Compound & Space group & Case & Method & Remark & Result \\
\hline
clean NiAl(110) slab & - & C atom (in C5CrO5; bonded to O and Cr; one of 4 alike) of reacted Cr(CO)6 (split into C5CrO5 (on Al and Ni) and CO (on Ni)), adsorption density 1.08 nm⁻² & r2SCAN on r2SCAN+rVV10 geometries & other products may be lower & Bader charge of C (ground state) 0.95 e; Bader charge of C (with the core hole, counting its charge) 0.31 e; adsorbate's gain of Bader electrons with the core hole (which overstates the charge transfer) 0.89; range of the initial-state C 1s shifts over the like atoms (highest less lowest) 0.42 eV \\
pristine Mo(110) & - & reaction MoCl5 → MoCl4* + Cl* at a full inhibitor layer of isopropanol (bound by iPrOH → C3H7O* + ½ H2; 3.9 per nm²), less one molecule per cell,, 1.54 nm² supercell, gas pressure 10 Pa & transition-state theory on rev-vdW-DF2//r2SCAN+rVV10 & not checked against measurements; an unconfirmed saddle; other bonds change too; the inhibitors move aside, over an unknown barrier; with estimated vibrations & log10 of the net rate per site in s⁻¹, ignoring competing reactions (250 °C) 4.1; log10 of the net rate per site in s⁻¹, ignoring competing reactions (400 °C) 4.1; log10 of the net rate per site in s⁻¹, ignoring competing reactions (550 °C) 4.0 \\
moly disilicide (MoSi$_2$) & I4/mmm & Ti$_\text{Mo}$ & LAK + defect scattering theory & not checked against measurements; only the initial slope, as a whole at.% may add far less; may not be converged with the cell's size & residual resistivity in the dilute limit (averaged over directions) 102 μΩ cm per at.% \\
the aqueous cleavage of the Si-H bond of Si(OSiH3)3-H (a cluster model of silicon's native oxide) by F⁻ & - & 3 further explicit waters, etchant at 1 mol/L, associative path & r2SCAN-D4/SMD//B3LYP-D4 & this method missed its lab check & Gibbs energy of the reactant complex relative to the separated reactants (25 °C) 42.0 kJ/mol; Gibbs energy of the intermediate relative to the separated reactants (adduct, 25 °C) 25.0 kJ/mol; Gibbs energy of the second transition state relative to the separated reactants (Si-O forms, Si-H breaks and 2 H transfers, 25 °C) 63.8 kJ/mol; Gibbs energy of the product complex relative to the separated reactants (25 °C) -64.8 kJ/mol \\
interstitial H in amorphous In-Ga-Zn-O with an In:Ga:Zn atomic ratio of 5:1:3 & - & q = -1, O–H configuration, O bonds to Ga/Zn/In of 1.84/2.14/2.28 Å, second-shortest H–O distance 1.54 Å & r2SCAN & a learned potential made the glass; this method's wavenumbers just missed their lab check & harmonic O-H stretch wavenumber 2556 cm-1; O-H bond length 1.026 Å; Bader charge of H 0.64 e \\
hafnium zirconate (HfZrO$_4$) & Pc & C$_\text{O}$–F$_\text{O}$ complex, polar orthorhombic phase, Hf and Zr in alternate (001) planes, charge -3, on the O site with 2 Hf at 2.12 to 2.24 Å and 2 Zr at 2.15 to 2.26 Å and the O site with 2 Hf at 2.04 to 2.13 Å and 1 Zr at 2.17 Å, atom: Hf with 5 O at 2.08 to 2.28 Å, 1 C at 2.11 Å and 1 F at 2.43 Å, 2.1 Å from the defect & r2SCAN & - & Bader charge of Hf (ground state) 2.49 e; change in the Bader charge of Hf (from the perfect crystal) -0.17 e \\
amorphous InGaZnO$_4$ generated with a cooling rate of 270 K/ps & - & O atom (neighbours In at 2.05 Å (which has 5 O), Zn at 2.09 Å (5 O), In at 2.11 Å (5 O), In at 2.45 Å (6 O)), quenched structure 6, no defects & r2SCAN ΔSCF & not checked against measurements; a learned potential made the glass & core-level O 1s binding-energy shift (relative to its element's mean in the defect-free film) -0.47 eV \\
an O vacancy near the interface of amorphous HfO2 on amorphous InGa3Zn2O8 & - & 3.4 Å into the amorphous HfO2 from interface 1, at a site bonded to 4 Hf & HISS & one site in one model; shallow levels aren't counted; a lower structure may be missing & stable charge across the gap of amorphous InGa3Zn2O8 2 e \\
SiO$_2$ film on the Si(001) substrate in model 2 & - & Si atom (bonded to 1 H at 1.47 Å, 1 O at 1.66 Å and 2 Si at 2.37 to 2.38 Å; bonded to the added H; 2.6 Å into the Si from the interface) at a regular Si-Si bond with added H and OH (charge 0; 0.6 Å into the Si from the interface) in a stack & HSE06 ΔSCF & atoms' shifts narrowly missed their lab check; one small model of the interface; the frozen core made Si's shifts 12% too large in test molecules & core-level Si 2p binding-energy shift (relative to the mean line inside the Si without the defect) 0.99 eV \\
vacancy of Se beside a vacancy of Se across the layer in free-standing monolayer 2H-WSe2 & - & - & dielectric-dependent range-separated hybrid r2SCAN & such values missed their lab check & transition level above valence band (0/-1) 1.90 eV; transition level below conduction band (0/-1) 0.68 eV; transition level relative to the vacuum level (0/-1) -3.87 eV; transition level above valence band (-1/-2) 2.75 eV; transition level below conduction band (-1/-2) -0.17 eV; transition level relative to the vacuum level (-1/-2) -3.02 eV \\
gas-phase conversion of BCl$_3$ to BCl$_2$SiH$_3$ via silylation by SiH$_4$ with release of HCl & - & - & transition-state theory with Eckart tunneling on CCSD(T)//ωB97X-D3(BJ) & not checked against measurements & log10 of the rate constant in cm³ molecule⁻¹ s⁻¹ (100 °C, high-pressure limit) -39.2; log10 of the rate constant in cm³ molecule⁻¹ s⁻¹ (200 °C, high-pressure limit) -33.5; log10 of the rate constant in cm³ molecule⁻¹ s⁻¹ (300 °C, high-pressure limit) -29.7; log10 of the rate constant in cm³ molecule⁻¹ s⁻¹ (400 °C, high-pressure limit) -27.1 \\
pair of neutral Xe and Ir atoms in vacuum & - & lowest of the calculated electronic states & scalar-relativistic r2SCAN & - & energy of the next electron configuration found above the lowest (0.4 Å apart) 0.62 eV; energy of the next electron configuration found above the lowest (0.5 Å apart) 0.82 eV; energy of the next electron configuration found above the lowest (0.6 Å apart) 0.02 eV; energy of the next electron configuration found above the lowest (0.7 Å apart) 0.20 eV; energy of the next electron configuration found above the lowest (0.8 Å apart) 0.28 eV; energy of the next electron configuration found above the lowest (0.9 Å apart) 0.82 eV \\
aqueous cleavage of the Ga-O bond of Ga(OH)2(H2O)-OSi(OH)3 (a cluster model of a silicate of Ga) by acid hydrolysis with H3O⁺ & - & hydrolysis in 1 M etchant with 3 extra explicit solvent waters & r2SCAN-D4/SMD//B3LYP-D4 & this method missed its lab check; the metal has fewer neighbors than in many solids, so may react far more easily than its film; the metal may hold too few waters; ωB97M-V's barriers on metals are below measured ones; forms with a further bridge, which can be much lower, were left out & Gibbs energy barrier at 25 °C (largest rise from the reactants or any minimum reached first) 27.9 kJ/mol; log10 of the Eyring rate per bond in s⁻¹ (25 °C, 1 mol/L of etchant) 7.9 \\
gas-phase electron-impact dissociative ionization IrF(CO)$_2$ + e⁻ → CO⁺ + IrF(CO) + 2e⁻ & - & - & B2GP-PLYP-D3(BJ)//ωB97X-D3(BJ) & not checked against measurements; includes a large, rough spin-orbit shift & thermochemical threshold energy at 0 K 16.83 eV \\
C15 Pt$_2$Ca & Fd$\bar{3}$m & r²SCAN geometry & PBEsol & - & mean Fermi velocity 5.05 ×10⁵ m/s \\
pair of neutral Br and Pd atoms in vacuum & - & lowest state identified, negative values mean the palladium end is negative & scalar-relativistic r2SCAN & - & dipole moment (0.7 Å apart) 0.18 D; dipole moment (0.8 Å apart) -1.27 D; dipole moment (0.9 Å apart) -0.76 D; dipole moment (1 Å apart) 0.05 D; dipole moment (1.1 Å apart) 0.83 D; dipole moment (1.2 Å apart) 0.61 D \\
amorphous In-Ga-Zn-O (In:Ga:Zn = 2:1:1) & - & O atom (bonded to 3 In and 1 Zn at 1.97 to 2.27 Å), quenched structure 5, no defects & r2SCAN with semicore states & such values missed their lab check; a learned potential made the glass & quadrupole coupling C_Q of ¹⁷O -2.32 MHz \\
Si$_{0.5}$Ge$_{0.5}$(100) (2×1) reconstruction with one F on each atom of the dimers & - & etch step (*Si)GeF3 + HF(g) → *SiH + GeF4(g) (HF breaking the last Ge-Si back bond; once the site has reacted with 2 F2), reactant-state bonds at one Ge centre: r(Ge–F) = 1.70/1.74/1.75 Å, r(Ge–Si) = 2.38 Å, cell area = 1.22 nm² & transition-state theory on RPBE//r2SCAN+rVV10 & r2SCAN+rVV10 missed its lab check on barriers; one random arrangement of the alloy & log10 of the rate of crossing the barrier in s⁻¹ (from the gas at 1 Torr, per free site, 25 °C) -30.1; log10 of the rate of crossing the barrier in s⁻¹ (from the gas at 1 Torr, per free site, 250 °C) -16.0; log10 of the rate of crossing the barrier in s⁻¹ (from the gas at 1 Torr, per free site, 600 °C) -8.4 \\
H/Ge(110) surface, H-covered everywhere but the reaction site & - & reaction SiH2I2(g) → SiH2I* + I* (dissociative adsorption) at two bonded surface atoms (bare Ge and bare Ge), A = 1.36 nm² per surface cell & HSE06-D3(BJ)//r2SCAN+rVV10 with a ωB97M-V cluster correction & not checked against measurements & adsorption energy before reaction (negative if bound) -0.72 eV; reaction energy (from the separated reactants to the product) -2.36 eV \\
clean ruthenium (0001) surface & - & ordered monolayer of the carboxylic acid C3H6O2 (R-COOH → RCOO* + ½ H2, R = ethyl), coverage 4.54 molecules nm⁻², 2 per surface cell & BEEF-vdW on rev-vdW-DF2 geometries & this kind of calculation missed its lab check; such changes were mostly too negative & change in work function on coating -1.47 eV \\
amorphous In-Ga-Zn-O (In:Ga:Zn = 3:1:1) & - & In atom (neighbours O at 2.07, 2.12 and 2.15 Å; nearest metal Ga at 3.15 Å; 1.52 Å from the defect) with the most spin in its sphere at an O vacancy (charge +1; the missing O was bonded to 2 In and 1 Zn; nearest metals In at 1.5 Å, In at 2.5 Å, Zn at 2.7 Å, Ga at 3.2 Å and In at 3.5 Å) & r2SCAN & not checked against measurements; a learned potential made the glass; this method's Ga and In couplings were 30 to 70% too small in two measured radicals; the isotropic part lacks core polarization; this form is never the stable one in HSE06 & isotropic ¹¹⁵In hyperfine coupling 6395 MHz; principal ¹¹⁵In hyperfine value (smallest in size) 6293 MHz; principal ¹¹⁵In hyperfine value (middle in size) 6298 MHz; principal ¹¹⁵In hyperfine value (largest in size) 6595 MHz \\
wurtzite gallium(III) nitride & P6$_3$mc & Ge$_\text{Ga}$–v$_\text{Ga}$ complex, charge -1, spin 1/2, about Cs symmetry, nucleus: Ga with 4 N at 1.92 to 1.98 Å, 1.92 Å from the atom with the most spin, mean of 2 alike & r2SCAN on HSE06 geometries & - & quadrupole coupling eQVzz/h of ⁶⁹Ga 16.3 MHz; net spin on the atom (in its Voronoi cell) -0.007 electrons \\
gas-phase formation of the bare Li⁺ ion via e⁻ + Li(OAc) → Li⁺ + OAc + 2e⁻ & - & - & r2SCAN-D4//ωB97X-D3(BJ) & not checked against measurements & thermochemical threshold energy at 0 K 10.16 eV \\
Ba$_2$TiO$_4$ in the Ruddlesden-Popper structure & - & stress-free, space group Cmcm & PBEsol & not checked against measurements; functionals give different space groups & lowest zone-center optical phonon (28-atom cell, no LO-TO splitting) 49 cm-1; highest zone-center optical phonon (28-atom cell, no LO-TO splitting) 728 cm-1 \\